At the DFT-HSE06 level, Bi on Mg's site in MgZn3Se4 (space group P-43m) (an ordered alloy, with the pure elements as reservoirs) (remark: not checked against measurements) shows a formation energy with Fermi level in mid gap of 3.32 eV, a most stable charge with Fermi level in mid gap of 1 e, a formation energy with Fermi level at valence band top (charge +1) of 2.00 eV and a formation energy with Fermi level at valence band top (charge 0) of 4.29 eV.
According to r2SCAN with HSE06 band edges, Ir substituting for Mg in ordered Mg0.125Zn0.875Se (space group No. 216) (an ordered alloy, in the growth that favours it most, with chemical potentials relative to the elements of 0 eV for Ir and -2.32 eV for Mg) (remark: not checked against measurements) has a formation energy with Fermi level in mid gap of 2.36 eV.
According to r2SCAN with HSE06 band edges, Hf on La's site in cubic La2O3 (space group Ia-3) (on the 8a site with 6 O neighbours at a mean 2.45 Å, with the pure elements as reservoirs) (remark: a lower state may be missing; not checked against measurements) has a formation energy with Fermi level in mid gap of -0.79 eV and a most stable charge with Fermi level in mid gap of 1 e.
At the rev-vdW-DF2 with HSE06 band edges level, Na substituting for Si in zircon-type ZrSiO4 (with the pure elements as reservoirs) (remark: not converged with the cell's size; an unsure finite-size correction; not checked against measurements) shows a formation energy with Fermi level in mid gap of 8.51 eV and a most stable charge with Fermi level in mid gap of -3 e.
According to rev-vdW-DF2 with HSE06 band edges, Ce on Sr's site in Aurivillius-phase SrBi2Ta2O9 (space group Cmc21) (with the pure elements as reservoirs) (remark: not checked against measurements) has a formation energy with Fermi level in mid gap of -2.26 eV and a most stable charge with Fermi level in mid gap of 2 e.
According to DFT-HSE06, interstitial Cu in Ge4SeS3 (space group P-1) (an ordered alloy, with the pure elements as reservoirs) (remark: a lower state may be missing; not checked against measurements) has a formation energy with Fermi level in mid gap of 0.62 eV, a most stable charge with Fermi level in mid gap of 1 e, a formation energy with Fermi level at valence band top (charge +1) of -0.19 eV and a formation energy with Fermi level at valence band top (charge -1) of 2.17 eV.
At the rev-vdW-DF2 with HSE06 band edges level, K at an interstitial site in ordered Mg0.5Zn0.5O (space group No. 26) (an ordered alloy, with the pure elements as reservoirs) (remark: a lower state may be missing; not checked against measurements) shows a formation energy with Fermi level in mid gap of 2.26 eV and a most stable charge with Fermi level in mid gap of 1 e.
According to rev-vdW-DF2 with HSE06 band edges, Ba substituting for Cd in zinc-blende cadmium telluride (with the pure elements as reservoirs) (remark: not converged with the cell's size; not checked against measurements) has a formation energy with Fermi level in mid gap of -1.56 eV and a most stable charge with Fermi level in mid gap of 0.00 e.